DFT results

FeIrB [Fdd2] by r²SCAN => site-projected magnetic moment of Fe 2.90 Bohr magnetons, site-projected magnetic moment of Ir 0.10 Bohr magnetons, site-projected magnetic moment of B -0.07 Bohr magnetons
KAsO3 [P212121] by r²SCAN => elastic shear modulus 12.5 GPa, E-modulus 31.9 GPa, Poisson's ratio 0.27, mass per unit volume 3.06 g/cm³, bulk modulus under hydrostatic loading 22.2 GPa, universal anisotropic index 1.1
In2Sn3Cl8 (indium tin chloride) [C2/m] by r2SCAN+rVV10 => mean Bader atomic volume of indium 32.9 Å³, mean Bader atomic volume of tin 22.1 Å³, mean Bader atomic volume of chlorine 32.9 Å³
Na8Fe2O7 (sodium iron oxide) [P2_1/c] by r2SCAN+U => magnetization M 0.00 μ_B/atom
intermetallic LaScAgGa [F-43m] by r²SCAN => mean Bader atomic volume of lanthanum 22.9 Å³, mean Bader atomic volume of scandium 14.2 Å³, mean Bader atomic volume of silver 27.9 Å³, mean Bader atomic volume of gallium 30.0 Å³
KTl2PbCl5 (potassium thallium lead chloride) [Cmc2_1] by r2SCAN+rVV10 => average volume per atom 32.0 Å^3/atom
rucklidgeite (Bi2PbTe4) by r2SCAN+rVV10 => mean Bader atomic volume of lead 27.3 Å³, mean Bader atomic volume of bismuth 27.5 Å³, mean Bader atomic volume of tellurium 40.0 Å³
intermetallic Ta2Nb5 [R-3m] by r²SCAN => bare Drude plasma energy 7.81 eV, lowest plasmon energy 10.33 eV, quasi-static Q_LSPR (−ε_1/ε_2) at 633 nm 0.13, percentage of solar radiation absorbed by an opaque slab 31 %, visible light transmission (VLT) through a 10 nm film 27 %, hyperbolic bandwidth 0.00 eV